Simulation summary

| formula | symmetry | theory | result |
|---|---|---|---|
| As1 Cr1 Ti1 | P-62m, no. 189 | r²SCAN | absorption cross section per unit volume of a small sphere in water from 400 to 700 nm 13 μm²/μm³; absorption cross section per unit volume of a small sphere in water from 700 to 1350 nm 4.2 μm²/μm³ |
| Cu3MgTe4 | P-43m | r²SCAN | plasma frequency 4.03 eV; rms electron group velocity at EF 4.97 ×10⁵ m/s; bulk resistivity × electron mean free path 17.8 ×10⁻¹⁶ Ω m² |
| Lu2 N1 S1 | P63/mmc, no. 194 | r²SCAN | N quadrupolar coupling constant CQ (absolute value) 0.066 MHz; highest pure quadrupole resonance frequency of nitrogen 0.049 MHz; EFG tensor eigenvalue Vzz for S 3.32 ×10²¹ V/m²; electric field gradient asymmetry η at the sulfur nucleus 0.00; S quadrupolar coupling constant CQ (absolute value) 5.56 MHz; highest pure quadrupole resonance frequency of sulfur 2.78 MHz |
| Au2 Sn1 Sr2 | Immm, no. 71 | r²SCAN | E_f -0.80 eV atom⁻¹ |
| Bi2 In1 O6 Y1 | P21/c, no. 14 | r²SCAN | effective hole mass parallel to b 2.2 m_0; hole mass 7° off the c-axis 3.1 m_0; hole eff. mass (7° from bc-plane normal) 9.1 m_0 |
| CoPt3Se8 | R-3m | r2SCAN+rVV10 | shear modulus of elasticity 16.2 GPa; Young's modulus (Y) 44.2 GPa; Poisson's ratio 0.36; theoretical density 8.29 g cm⁻³; bulk modulus (K) 46.7 GPa; universal anisotropy index A^U 13 |
| ordered Hf0.5Zr0.5NiSn | Pm, no. 6 | r²SCAN | average Hf Bader charge 1.60 e; average Zr Bader charge 1.56 e; average Ni Bader charge -1.17 e; average Sn Bader charge -0.40 e |
| Ga3 Mo1 Pd12 | P4/mmm, no. 123 | r²SCAN | density of states at the Fermi level 0.58 per eV per atom |
| Ca(H2PO4)2·H2O | P-1, no. 2 | r2SCAN+rVV10 | electron occupation of the 1s subshell per hydrogen atom 0.4; occupied H 1s band center relative to the valence band maximum -6.94 eV; electron occupation of the 3p subshell per phosphorus atom 1.1; occupied P 3p band center relative to the valence band maximum -4.92 eV; electron occupation of the 2p subshell per oxygen atom 5.0; occupied O 2p band center relative to the valence band maximum -2.70 eV |
| H6 Na1 Rb2 Rh1 | P-3m1, no. 164 | r2SCAN shifted to the HSE06 gap | refractive index n (λ → ∞) 1.69; optical dielectric constant 2.84; n(589 nm) 1.73; birefringence in the long-wavelength limit 0.012; double refraction for 589 nm light 0.016; constringence 24 |
| Mn1 Pd6 Sn1 | P4/mmm, no. 123 | r²SCAN | real part of the dielectric function at 633 nm -2.8; imaginary part of the relative permittivity at 633 nm 26 |
| Ag1 Ca4 Pd1 Pt2 | R-3m, no. 166 | r²SCAN | electron occupation of the 4d subshell per palladium atom 9.7; occupied Pd 4d band centre relative to EF -2.79 eV; electron occupation of the 5d subshell per platinum atom 9.5; occupied Pt 5d band centre relative to EF -2.85 eV; electron occupation of the 4d subshell per silver atom 9.9; occupied Ag 4d band centre relative to EF -5.28 eV |
| Cl6 In1 Rh1 | C2, no. 5 | HSE06 | computed minimum direct energy gap 3.54 eV; computed fundamental gap including spin–orbit effects 3.41 eV |
| Al1 Pt1 Ta6 | Pm-3, no. 200 | r²SCAN | interband part of Im ε(ω) at a photon energy of 3 eV 17; interband part of Im ε(ω) at a photon energy of 5 eV 11 |
| C1 Cr1 Ga1 Mo1 | P63mc, no. 186 | r²SCAN | density of states at the Fermi level 0.36 per eV per atom |
| Al4 Nb1 Y1 | F-43m, no. 216 | r²SCAN | average Y Bader charge 1.42 e; average Nb Bader charge 0.15 e; average Al Bader charge -0.39 e |